Q: What does rev-vdW-DF2 with spin-orbit coupling give for a stack of two α-In2Se3-type In2S3 quintuple layers in the AcBbA BcCaB configuration with their tetrahedrally coordinated sides toward the van der Waals gap (in-plane lattice strained +2% along both axes, site letters run upward, cations lowercase and anions uppercase) (remark: not checked against measurements; a layer's own planes slip at some shifts, so it may keep its form only by symmetry)?
A: The mean on-site electrostatic potential of the top layer with respect to that of the bottom layer is 28.6 mV.